{"formula": "α-cristobalite SiO2(101) with 4.9 single silanols per nm²", "case": "band of the O-H stretch of weakly hydrogen-bonded OH bonded to Si (one mode per cell) at the reacting site before the step Ta-O-H* + HfCl4 → Ta-O-HfCl3* + HCl (earlier: TaCl5 binds at O-H and loses Cl as HCl, then H2O replaces the grafted group's Cl with OH, releasing HCl (four times)), 1.6 nm² cell", "xc": "rev-vdW-DF2", "remark": "such values missed their lab check in r2SCAN+rVV10", "harmonic vibrational wavenumber ν̃ [cm^-1]": 3531}